Computed values

[r²SCAN on HSE06 geometries] MgO, gold-for-magnesium substitution, charge 0, spin 1/2, about D4h symmetry, nucleus: Mg with 6 O at 2.04 to 2.11 Å, 4.24 Å from the atom with the most spin, mean of 4 alike: quadrupole coupling eQVzz/h of ²⁵Mg = -1.52 MHz, net spin on the atom (in its Voronoi cell) = 0.008 electrons